DFT results

Compound & Symmetry & Theory & Result \\
\hline
AsAuF6 & Ia-3 & r²SCAN & mean Bader basin volume (Au) 23.4 Å³; mean Bader basin volume (As) 5.1 Å³; mean Bader basin volume (F) 13.1 Å³ \\
AuGaMgY & F-43m & r²SCAN & unscreened plasma energy of free electrons 5.93 eV; lowest plasmon 12.76 eV; plasmonic quality −ε1/ε2 at 633 nm 0.04; sunlight absorbed by an opaque piece 36 %; daylight through a 10 nm film 20 %; mean interband ε2 from 800 to 2500 nm 26 \\